Computed values

r2SCAN meta-GGA gives the 14 O atoms (those within 4 Å of the defect) at interstitial H (charge -1; as H on metal; nearest metals Zn at 1.6 Å, Ga at 1.9 Å, Ga at 2.9 Å, Ga at 2.9 Å and Ga at 3.0 Å) in a-Ga-Zn-O (cation ratio Ga:Zn = 2:1) (remark: not checked against measurements; a learned potential made the glass; usually not the lowest form at this charge; without the cell's charged background, about 0.2 eV higher per unit of positive charge) a mean initial-state chemical shift in O 1s binding energy with respect to the same sites in the defect-free host of -0.25 eV.